Computed values

| Compound | Symmetry | Case | Method | Remark | Work function Φ [eV] |
|---|---|---|---|---|---|
| ZnAuPdSc | F-43m | (110) face, 9.0 Å thick film | DFT (PBEsol) | - | 4.22 |
| AgTeI | C2/m | (010) face, 10.5 Å thick film | HISS+SOC | - | 5.87 |
| Fe7Mn | I4/mmm | (100) face, 3.9 Å thick film | HISS | doubtful | 4.39 |
| AuPtTi | I4mm | (110) face, 11.8 Å thick film | r2SCAN meta-GGA | - | 4.78 |
| GaZnNb | P4/nmm | (001) face, 13.6 Å thick film | DFT (PBEsol) | - | 4.32 |
| SnCa3 | P63/mmc | (0001) face, 11.1 Å thick film | r2SCAN meta-GGA | - | 3.09 |
| CoCrTi2 | Fm-3m | (110) face, 6.3 Å thick film | r2SCAN meta-GGA | doubtful | 4.36 |
| TiZrAs2Te2 | Imm2 | (100) face, 5.4 Å thick film | HSE06 hybrid DFT | - | 4.04 |